Formula, Case, Functional, Remark, ¹⁷O quadrupolar coupling constant C_Q [MHz]
amorphous InGaZnO4 of low density (4.75 g/cm³), "O atom (bonded to 1 In, 1 Ga and 1 Zn; 3.13 Å from the defect) at an O vacancy (charge 0; the missing O was bonded to 1 In, 1 Ga and 1 Zn; nearest metals In at 1.6 Å, Ga at 1.7 Å, Zn at 1.8 Å, In at 3.7 Å and Zn at 4.0 Å)", HSE06 on r2SCAN geometries, such values missed their lab check; a learned potential made the glass, 4.96